DFT results

With DFT (PBE), we obtain for Co$_{2}$PtNi$_{2}$ (11$\bar{2}$0) (space group R3m) (6.4 Å thick film) an electron work function of 4.2 eV.
With DFT (PBEsol), we obtain for CoPdNi (11$\bar{2}$0) (space group P3m1) (3.9 Å thick film) an electron work function of 4.7 eV.
With DFT (PBEsol), we obtain for NiMoP$_{2}$ (11$\bar{2}$0) (space group P6$_{3}$/mmc) (8.3 Å thick film) an electron work function of 4.8 eV.
Calculations on the (110) surface of CdO (space group Fm-3m) (11.8 Å film) with r2SCAN meta-GGA yield an electron work function of 5.0 eV.
With optB88-vdW, we obtain for the (110) surface of MgZrRuIn (space group P4mm) (11.6 Å film) an electron work function of 3.8 eV.
With vdW-DF, we obtain for a film, in (0001) orientation, of ruthenium (Ru) (thickness of about 8 Å, with substitution of the outermost Ru by Co) an electron work function of 4.3 eV.
Calculations on the (11-20) surface of Li2IrReO6 (space group R-3) (7.7 Å film) with DFT (PBE) yield an electron work function of 5.5 eV.
With DFT (PBEsol), we obtain for a P dopant on a S site (1-fold site) in a sheet of As$_{2}$SSe$_{2}$ (25% P-doped) (remark: doubtful) an electron work function of 5.0 eV.
Calculations on CsCl-type AuMg (110) (9.2 Å thick film) with optB86b-vdW yield an electron work function of 4.2 eV.
With DFT (PBEsol), we obtain for Ta$_{2}$NbP$_{3}$ (010) (space group Amm2) (4.9 Å thick film) (remark: doubtful: the cell's symmetry or starting geometry may have kept it from a lower structure) an electron work function of 4.4 eV.
Calculations on a (0001) slab of tantalum digermanide (TaGe$_{2}$) (space group P6$_{2}$22) (11.4 Å thick film) with DFT (PBE) yield an electron work function of 4.3 eV.
Measurements on C (graphene) find a work function of 4.5 eV (monolayer, neutral graphene). With DFT (PBE), we obtain for a 2D sheet of carbon (C) (space group R$\bar{3}$m) (5-layer stack) an electron work function of 4.3 eV.